{"compound": "amorphous InGaZnO_x (In/Ga/Zn molar ratio 4/1/1)", "system": "In atom (bonded to 5 O; 3.08 Å from the defect) at an O vacancy holding two H (charge 0; as two H on metals; the missing O was bonded to 3 In and 1 Ga; nearest metals In at 2.2 Å, In at 2.2 Å, In at 2.2 Å, Ga at 2.3 Å and In at 3.1 Å)", "method": "r2SCAN meta-GGA", "remark": "such values missed their lab check, which had only other elements; a learned potential made the glass", "nuclear quadrupole interaction constant C_Q(¹¹⁵In) [MHz]": -114, "electric field gradient asymmetry parameter": 0.14}